Computed values

According to PET-OMat-S (machine-learned potential), ordered Mg0.4Hg0.6S0.8Se0.2 in I-4m2 has a bulk modulus B0 of 49 GPa.
At the DFT-PBEsol level, MgCuF6 in C2/m shows a mean distance d_avg of the 10 nearest atoms from the Mg site of 2.422 Å.
At the LAK level, VCd3 in Pm-3m shows a net spin moment of 0.83 μB/atom.
According to hybrid DFT (HSE06), Cr7Ir in P4/mmm (constrained to the Co7Ir lattice) has a theoretical electronic band gap of 0.00 eV.